Computed values

tetragonal RaLi2SiSe4 (I-42m) by HISS => elastic constant C13 25.51 GPa, elastic constant C33 50.77 GPa, elastic constant C44 18.30 GPa, Poisson's ratio (Hill average) 0.286, longitudinal speed of sound in a polycrystal 3.683 km/s, transverse speed of sound in a polycrystal 2.017 km/s
MgLiCuSnS4 (I-4), +2% biaxial strain in the (001) plane by SevenNet-l3i5 (machine-learned potential) => volume 22 Å³/atom
TlCoCl3 (P63/mmc), -1.6% biaxial strain in the (10-10) plane by GGA-PBEsol => lowest optical phonon at the zone centre (negative if imaginary) -143.8 cm⁻¹
tetragonal Al2CoLaAg (P4/mmm) by GGA-PBEsol => bulk modulus 90 GPa
tetragonal Al6Cu2Ru3Fe (I4mm) by r²SCAN => formation energy -0.5 eV/atom
trigonal Be5MgS2Te4 (P3m1), +1.5% [0001] uniaxial strain by CHGNet 0.3.0+D3(BJ) (machine-learned potential) => lowest optical phonon at the zone centre (negative if imaginary) 16.60 cm⁻¹
orthorhombic VW2Nb2Ta (Cmmm) by r²SCAN => resistivity at 300 K 14 μΩ cm
heazlewoodite (trinickel disulphide) by HISS => lowest optical phonon at the zone centre (negative if imaginary) 187.5 cm⁻¹
cubic GaPtRuGe (F-43m) by HSE12s => calculated band gap 0.0 eV
rhombohedral GaHf2C (R-3m) by GGA-PBEsol => volume 16 Å³/atom
monoclinic ordered Cu5Sn0.5Ge0.5 (C2/m), at 1.5 GPa by r²SCAN => lattice constant a 7.597 Å, lattice constant b 7.595 Å, lattice constant c 5.523 Å, density 9.165 g/cm³, mean distance to the nearest neighbour 2.521 Å, shortest distance from Sn to its first shell of neighbours 2.615 Å
MgSnTe2 (R-3m), at 2 GPa by LDA => density of states within about 0.2 eV of the Fermi level 0.047 states/eV per atom
KNa2P (Fm-3m) by r²SCAN => Poisson's ratio (Hill average) 0.236, longitudinal speed of sound in a polycrystal 4.900 km/s, transverse speed of sound in a polycrystal 2.880 km/s, elastic Debye temperature 333.9 K
triclinic SnIn2Te5 (P1) by PET-MAD-S 1.6 (machine-learned potential) => formation energy -0.3 eV/atom
triclinic NBrCl (P-1), +1.6% biaxial strain parallel to (100) by G0W0+BSE => binding energy of the lowest direct exciton 1.866 eV, energy of the lowest bright exciton 4.213 eV, refractive index at 589 nm with excitons 1.920
tetragonal TaRb2FrO4 (I-42m), -1% biaxial strain parallel to (001) by GGA-PBEsol => lowest optical phonon at the zone centre (negative if imaginary) -42.81 cm⁻¹, mean electronic relative permittivity 2.924, long-wavelength refractive index (mean over directions) 1.710, birefringence (extraordinary less ordinary index) -0.012
tetragonal SnPd2Ag2Sb (P4mm) by HSE => volume 19 Å³/atom
monoclinic Ge3Si6C (Cm) by GGA-PBEsol => formation energy 0.2 eV/atom
trigonal Ti2HfGeC4 (P3m1), using the HfTi2SiC4 cell parameters by r²SCAN => calculated smallest direct gap 1.176 eV
Hf2ZrTiO8 (Cmm2) by GGA-PBEsol (remark: without LO-TO splitting) => highest zone-center phonon 787 cm-1
Ga3Al2BP6 (P3m1) by PET-OMat-S (machine-learned potential) => shear modulus (Hill average) 50.91 GPa, Young's modulus (Hill average) 127.3 GPa, elastic constant C11 153.8 GPa, elastic constant C12 51.43 GPa, elastic constant C13 41.89 GPa, elastic constant C33 187.9 GPa
tetragonal AlCuNb (P4/nmm) by HSE => calculated band gap 0.0 eV
rhombohedral ZnSiAs2 (zinc silicon diarsenide) (R3m), -2% biaxial strain parallel to (11-20) by r²SCAN => lowest optical phonon at the zone centre (negative if imaginary) 62.99 cm⁻¹
trigonal Si2CGe (P3m1) by PET-MAD-S 1.6 (machine-learned potential) (remark: without LO-TO splitting) => highest zone-center phonon 809 cm-1